First-principles data

When Cu2V3Sb(PO4)6 [P1] is calculated with r2SCAN+U, the intraband plasma frequency is 0.25 eV, the square root of the mean-square Fermi velocity is 0.27 ×10⁵ m/s, the product of electrical resistivity ρ and carrier mean free path λ is 236 ×10⁻¹⁶ Ω m², the ωp,min is 0.15 eV, the maximum Drude plasma frequency is 0.32 eV and the resistivity × MFP along the best axis is 141 ×10⁻¹⁶ Ω m².

We ran r2SCAN+rVV10 on KCeAgSe3 [P21/m] and found that its ΔEf is -1.39 eV per atom.